AcBiO2Se (Cm, no. 8) by r²SCAN (remark: without LO-TO splitting) => highest-frequency Γ mode without LO–TO splitting 454 1/cm
Ca3PN (Pm-3m) by HSE06 => calculated E_g 1.6 eV
Li2PtH4 (I4/mmm, no. 139) by r2SCAN+rVV10 => volume 9 Å^3/atom
LiZrRhPt (F-43m, no. 216) by r²SCAN => net magnetic moment μ 0.0 Bohr magnetons per atom
Rb2LiSc(BO3)2 (P-3m1, no. 164) by HSE06 (remark: without LO-TO splitting) => highest-frequency Γ mode without LO–TO splitting 1176 1/cm
Rh2BeGe (Fm-3m, no. 225) by r²SCAN => density 9.77 g/cm^3, E_coh per atom 5.23 eV per atom, density of states at the Fermi energy 0.279 per eV per atom
Li5Sn6 (Immm, no. 71) by a learned potential, harmonic, on a structure that the potential relaxed and DFT didn't => minimum optical mode frequency at Γ from a machine-learning force field (MLFF, imaginary modes negative) -23 1/cm, highest Γ-point phonon frequency without LO-TO splitting (machine-learning potential) 370 1/cm, lowest vibrational wavenumber among modes that double the unit cell (machine-learned force field, negative when imaginary) -47 1/cm, most negative phonon frequency (MLIP, 0 if no imaginary modes) -47 1/cm, highest phonon wavenumber calculated with a machine-learning force field 374 1/cm
CsHS (I4/m) by r2SCAN+rVV10 => density 3.65 g/cm^3, decomposition energy ΔE_d (compound minus competing phases) -198 meV/atom, E_coh per atom 3.04 eV per atom
PdPt2S6 (P21/c), temperature: 300, bands: hse06, carriers: holes, doping: 19 by strained cells' levels (r2SCAN, without spin-orbit coupling) => deformation potential constant for holes 1.2 eV
Na2Ba4O (C222) by r2SCAN+rVV10 => density 2.92 g/cm^3, E_coh per atom 2.81 eV per atom
BaBr3 (P-1, no. 2) by r2SCAN+rVV10 => density 4.47 g/cm^3, E_coh per atom 3.51 eV per atom
YAlS3 (Ama2) by r2SCAN+rVV10 => average electron effective mass 0.73 mₑ
CaLuRhPt (F-43m) by r²SCAN => net magnetic moment μ 0.0 Bohr magnetons per atom
Li3SbO4 (lithium orthoantimonate) (I4/mmm, no. 139) by r²SCAN => density 4.70 g/cm^3, E_coh per atom 4.29 eV per atom
Ca3SbN (Pm-3m, no. 221) by r2SCAN+rVV10 => decomposition energy ΔE_d (compound minus competing phases) -136 meV/atom
Mn4Se3S (Pmm2) by r2SCAN+rVV10 => density 5.40 g/cm^3, decomposition energy ΔE_d (compound minus competing phases) 10 meV/atom, E_coh per atom 4.09 eV per atom
Ga13Sb10H3Te3 (Cm, no. 8) by r2SCAN with spin-orbit coupling => r²SCAN conduction-band-edge Rashba constant 0.43 eV Å, uniaxial spin fraction at the CB edge (r2SCAN) 86 %, overall uniaxial spin fraction at the conduction band minimum in r²SCAN 86 %, r2SCAN VBM valley splitting 0.000 meV
ReBe12 (I4/mmm, no. 139) by r2SCAN, from the Fermi surface => average Drude plasma frequency 4.57 eV
MgCuIn (Pnma, no. 62), wavelength: 633, thickness: 10 by r²SCAN => minimum plasma energy over polarizations 2.97 eV, spectral reflectance at 633 nm 66 %, plasmonic quality factor −ε_1/ε_2 at 633 nm 0.21, color coordinate L* 87, red–green coordinate a* -3, b* -2
TlCuThTeSe2 (Cmcm, no. 63) by DD-r2SCANH with spin-orbit coupling => calculated E_g 2.2 eV
C15 CaAl2 (Fd-3m) by r²SCAN => bulk resistivity at room temperature 10 micro-ohm cm
K2TlCl3 (C2/m, no. 12) by a learned potential, harmonic, on a structure that the potential relaxed and DFT didn't => minimum optical mode frequency at Γ from a machine-learning force field (MLFF, imaginary modes negative) 28 1/cm, highest Γ-point phonon frequency without LO-TO splitting (machine-learning potential) 189 1/cm, lowest vibrational wavenumber among modes that double the unit cell (machine-learned force field, negative when imaginary) 15 1/cm, most negative phonon frequency (MLIP, 0 if no imaginary modes) 0 1/cm, highest phonon wavenumber calculated with a machine-learning force field 205 1/cm, average phonon frequency from a machine-learning interatomic potential 105 1/cm
Li2ZnGeTe4 (I-4, no. 82) by r²SCAN => net magnetic moment μ 0.0 Bohr magnetons per atom
rock-salt thorium monoantimonide by r²SCAN => photon-energy span of the hyperbolic band 0.00 eV, CIE 1976 a,b chroma 11, color coordinate L* 62, red–green coordinate a* -2, b* -11, minimum plasma energy over polarizations 4.84 eV
CaZrF6 (calcium hexafluorozirconate) (P4_2/m, no. 84) by PBEsol => ΔE_f -3.8 eV per atom
SrCaTi2O6 (Cmcm, no. 63) by r²SCAN => volume 12 Å^3/atom
Mg2P2Se6 (R-3, no. 148) by r2SCAN+rVV10 => static ε_r 9
CsGaSe3 (P2_1/c, no. 14) by r²SCAN => high-frequency dielectric constant ε_∞ 4.64
Na4Mg3Te (P321) by r²SCAN => transparency bandwidth above the lowest plasmon energy 0.00 eV, photon-energy span of the hyperbolic band 0.35 eV, CIE 1976 a,b chroma 15, color coordinate L* 88, red–green coordinate a* -4, b* 15
Li2PtSi (F-43m) by r²SCAN => planar-surface α_s 19 %, plasmonic quality factor −ε_1/ε_2 at 633 nm 4.16, spectral reflectance at 633 nm 89 %, T_vis (daylight, 10 nm thick film) 63 %, difference in reflectivity between polarization directions at a wavelength of 633 nm 0 points, average interband ε_2 from 800 to 2500 nm 17.5
BaI4 (P2_1, no. 4) by r2SCAN+rVV10 => ΔE_f -1.2 eV per atom
BaSr2 (Immm, no. 71) by r²SCAN => ΔE_f 0.0 eV per atom